| compound | space group | theory | result |
|---|---|---|---|
| Cu2InBS4 | I-4 | DFT-r2SCAN | D_calc 4.53 g/cm³; formation energy with respect to competing phases 27 meV/atom; cohesive energy per atom 4.04 eV atom⁻¹ |
| LiAu2Cd | I-4m2 | DFT-r2SCAN | D_calc 12.46 g/cm³; formation energy with respect to competing phases -24 meV/atom; cohesive energy per atom 2.77 eV atom⁻¹; density of states at the Fermi level 0.25 per eV per atom |